Simulation summary

CoReB, (100)-cut slab, about 8 Å thick, with palladium in place of the outermost cobalt by PBE => density of electronic states g(E) within roughly 0.2 eV on either side of the Fermi level 0.663 states/eV per atom
NiAs-type LaI by PBEsol => density of electronic states g(E) within roughly 0.2 eV on either side of the Fermi level 0.548 states/eV per atom, Fermi velocity averaged over the Fermi surface 3.715 10⁵ m/s
Ti2ZrHf3N6 (100) surface (C2/m), thickness t = 4.7 Å by r2SCAN => density of electronic states g(E) within roughly 0.2 eV on either side of the Fermi level 0.596 states/eV per atom
tetragonal MoSi2 (001) surface, thickness t = 3.9 Å by LDA (VWN) => density of electronic states g(E) within roughly 0.2 eV on either side of the Fermi level 1.147 states/eV per atom
NiPtCoMn (110) surface (Pmm2), thickness t = 8.5 Å by PBEsol => density of electronic states g(E) within roughly 0.2 eV on either side of the Fermi level 1.123 states/eV per atom, spin polarisation near the Fermi level -34.86 %, largest single-site spin moment (m_max) 3.574 Bohr magnetons
Ir2P, (111) film, about 10 Å thick by optB88-vdW => density of electronic states g(E) within roughly 0.2 eV on either side of the Fermi level 0.334 states/eV per atom
delta-Ni2Al3 (P-3m1), (0001) surface, 4.9 Å film by LDA => density of electronic states g(E) within roughly 0.2 eV on either side of the Fermi level 0.305 states/eV per atom
AlNi, (001)-cut slab, film thickness ~10 Å, plane indexed on the ordered lattice, Sn replacing the outermost Al atoms by r2SCAN => density of electronic states g(E) within roughly 0.2 eV on either side of the Fermi level 0.503 states/eV per atom
Ga3Ta, (100)-cut slab, about 10 Å thick, with aluminum in place of the outermost gallium by PBE => density of electronic states g(E) within roughly 0.2 eV on either side of the Fermi level 0.404 states/eV per atom
NbVS4 (010) surface (Cmmm), thickness t = 8.3 Å by vdW-DF-cx => density of electronic states g(E) within roughly 0.2 eV on either side of the Fermi level 0.673 states/eV per atom
Tl2Au (101) surface (I4/mcm), thickness t = 6.8 Å by PBE (remark: doubtful) => density of electronic states g(E) within roughly 0.2 eV on either side of the Fermi level 0.482 states/eV per atom
TaSiC2 (11-20) surface (P3m1), thickness t = 9.6 Å by PBEsol => density of electronic states g(E) within roughly 0.2 eV on either side of the Fermi level 0.299 states/eV per atom
Co2MoB4 (Immm) by PBEsol => density of electronic states g(E) within roughly 0.2 eV on either side of the Fermi level 0.275 states/eV per atom
Co3Al8 (C2/m), (100) surface, 12.1 Å film by PBEsol => density of electronic states g(E) within roughly 0.2 eV on either side of the Fermi level 0.378 states/eV per atom
full-Heusler AlFeCo2 (110) surface, thickness t = 6.0 Å by WC => density of electronic states g(E) within roughly 0.2 eV on either side of the Fermi level 0.808 states/eV per atom, spin polarisation near the Fermi level -45.66 %, largest single-site spin moment (m_max) 2.763 Bohr magnetons
NiSi, (001)-cut slab, about 8 Å thick, with palladium in place of the outermost nickel by PW91 => density of electronic states g(E) within roughly 0.2 eV on either side of the Fermi level 0.414 states/eV per atom
Au2AgSn (Cmcm), (001) surface, 7.4 Å film by LDA (remark: doubtful) => density of electronic states g(E) within roughly 0.2 eV on either side of the Fermi level 0.382 states/eV per atom
Bi2Cu (101) surface (I4/mcm), thickness t = 11.0 Å by LDA (remark: doubtful) => density of electronic states g(E) within roughly 0.2 eV on either side of the Fermi level 0.466 states/eV per atom
Cu4Zn (I4/m), (110) surface, 4.1 Å film by revPBE => density of electronic states g(E) within roughly 0.2 eV on either side of the Fermi level 0.302 states/eV per atom
WSiGe (010) surface (Pmmn), thickness t = 12.1 Å by PBEsol => density of electronic states g(E) within roughly 0.2 eV on either side of the Fermi level 0.657 states/eV per atom
PbTi3, (0001)-cut slab, about 10 Å thick, with tin in place of the outermost lead by r2SCAN => density of electronic states g(E) within roughly 0.2 eV on either side of the Fermi level 0.865 states/eV per atom, spin polarisation near the Fermi level -6.80 %, largest single-site spin moment (m_max) 0.891 Bohr magnetons
Hg2PBr (R3m) by PBEsol => density of electronic states g(E) within roughly 0.2 eV on either side of the Fermi level 0.132 states/eV per atom
Hg2K (110) surface (Imma), thickness t = 8.6 Å by LDA (remark: doubtful) => density of electronic states g(E) within roughly 0.2 eV on either side of the Fermi level 0.393 states/eV per atom
Co9MoTa2 (0001) surface (R-3m), thickness t = 12.3 Å by PBEsol => density of electronic states g(E) within roughly 0.2 eV on either side of the Fermi level 1.354 states/eV per atom